Simulation summary

| compound | symmetry | theory | remark | formation enthalpy [eV atom⁻¹] |
|---|---|---|---|---|
| Mg6CdO7 | I4/mmm | SevenNet-0 (machine-learned potential) | - | -2.43 |
| Na2SICl3Br2 | Fmm2, No. 42 | r²SCAN+SOC | doubtful: it includes the strain energy of another functional's geometry | -0.85 |